First-principles data

Re adatom on Ag(111) | transition-state theory on r2SCAN+rVV10 (remark: this method missed its lab check on barriers; only a scale, as the barrier is under 3 kT) | rate per path of hopping in the easiest direction (25 °C) 1.5e+11 s⁻¹ | rate per path of hopping in the easiest direction (100 °C) 2.3e+11 s⁻¹ | rate per path of hopping in the easiest direction (250 °C) 3.5e+11 s⁻¹ | rate per path of hopping in the easiest direction (400 °C) 4.5e+11 s⁻¹
α-Al₂O₃ (0001) (hydroxylated, bridging OH: 15.3 nm⁻²), Cl atom (in ClTi; bonded to Ti) of the adsorbed product of the step O-H* + (O)2TiCl2* → (O)3TiCl* + HCl (earlier: TiCl4 binds at O-H and loses Cl as HCl, then the grafted group loses Cl as HCl to another O-H), coverage 0.73 per nm² | HSE06 ΔSCF on r2SCAN+rVV10 geometries (remark: not checked against measurements; the product may have lower forms) | core-level Cl 2p3/2 binding-energy shift (relative to Cl bonded to Ti in gaseous TiCl4) -3.07 eV
vapor-phase ligand metathesis of IrCl₃ with SiH(CH₃)₃ giving IrHCl₂ and SiCl(CH₃)₃ | PBE0-D3(BJ)//ωB97X-D3(BJ) (remark: not checked against measurements; strong spin-orbit coupling is left out) | transition-state enthalpy at 298 K (relative to the separated reactants, triplet path, step 2 of 2) -99.3 kJ/mol
OH-covered a-InGaZnO₄ with 6.9 OH nm⁻², reaction O-H* + Si(OEt)4 → O-Si(OEt)3* + EtOH (first ligand exchange), 1.16 nm² cell | HSE06-D3(BJ)//r2SCAN+rVV10 (remark: r2SCAN+rVV10 missed its lab check on barriers; a more strongly bound state lies off this path; one patch of a glass that a learned potential made) | activation barrier (largest rise from a minimum to a saddle) 0.77 eV
amorphous HfO2 on amorphous SiO2, O atom (bonded to 4 Hf at 2.06 to 2.65 Å; 2.5 Å from the defect's centre; 5.2 Å into the amorphous HfO2 from the interface) at interstitial H (charge +1; 4.0 Å into the amorphous HfO2 from the interface) in a stack | HSE06 (remark: one small model of the interface; includes a wider rearrangement of the stack) | intrinsic-atomic-orbital (IAO) charge of O (ground state) -0.83 e
cubic cobalt disilicide (space group #225), unsupported 1.24-nm-thick nanosheet with (100) faces, made, 9 atomic layers, both faces Si-terminated, with 7.1 O atoms/nm² adsorbed in an ordered layer on the top face | PBEsol on rescaled r2SCAN geometries | density of states at the Fermi level (per atom of the conductor) 0.469 states/(eV atom)
BN (space group F-43m), C on B's site next to S on N's site, charge +1, spin 1/2, about C3v symmetry, nucleus: S with 3 B at 1.77 Å and 1 C at 1.99 Å, part of the defect, 1.99 Å from the atom with the most spin | DD-PBE0 on HSE06 geometries | quadrupole coupling eQVzz/h of ³³S 6.54 MHz | net spin on the atom (in its Voronoi cell) 0.191 electrons
the aqueous cleavage of the In-O bond of InCl2(H2O)-OIn(OH)2(H2O) (a cluster model of In2O3) by water, 3 further explicit waters, in pure water, hydrolysis | LC-ωPBE-D3(BJ)/SMD//B3LYP-D4 (remark: this method missed its lab check; includes the metal's uptake of water; the metal may hold too few waters; forms with a further bridge, which can be much lower, were left out) | Gibbs energy of the reactant complex relative to the separated reactants (25 °C) -44.0 kJ/mol | Gibbs energy of the transition state relative to the separated reactants (In-O breaks, 25 °C) -5.2 kJ/mol | Gibbs energy of the product complex relative to the separated reactants (25 °C) -20.9 kJ/mol
gas-phase dissociative ionization e⁻ + Mo(NtBu)2(NMe2) → Mo(NtBu)2 + NMe2⁺ (rearranged) + 2 e⁻ | B2GP-PLYP-D3(BJ)//ωB97X-D3(BJ) (remark: not checked against measurements; a ground state's spin is unsure) | thermochemical threshold energy at 0 K 9.57 eV
HZO (space group #7), hafnium-site lanthanum complexed with hafnium-site tungsten, polar orthorhombic phase, Hf and Zr in alternate (001) planes, charge +1, atom: W with 7 O at 1.81 to 2.23 Å, part of the defect | HSE06 ΔSCF on r2SCAN geometries (remark: such values missed their lab check, which had only other elements) | core-level W 4f binding-energy shift (relative to W on Hf's site at charge +2) -0.18 eV
hydroxylated (101) surface of α-cristobalite SiO₂, 4.9 OH nm⁻², all single silanols, reaction O-Fe(iPr-amd)* + H2 → O-FeH* + HiPr-amd (co-reactant's ligand exchange; following O-H* + Fe(iPr-amd)2 → O-Fe(iPr-amd)* + HiPr-amd; the grafted Fe is bonded to one O and one OH of the surface; iPr-amd = N,N'-diisopropylacetamidinato), 1.63 nm² cell | rev-vdW-DF2//r2SCAN+rVV10 (remark: not checked against measurements) | adsorption energy before reaction (negative if bound) -0.08 eV | reaction energy (from the separated reactants to the separated products) 1.35 eV | reaction energy (from the separated reactants to the adsorbed products, before desorption) -0.23 eV | desorption energy of the gaseous product 1.57 eV
bare anatase TiO2(101), reaction Ti* + 4 Htfac(g) → Ti vacancy holding 4 H + Ti(tfac)4(g) (tfac = trifluoroacetylacetonate) at a top Ti atom (originally bonded to 5 O), 1.55 nm² cell | ωB97M-V//r2SCAN+rVV10 (remark: r2SCAN+rVV10 missed its lab check on which materials etch) | overall reaction energy per atom removed -1.16 eV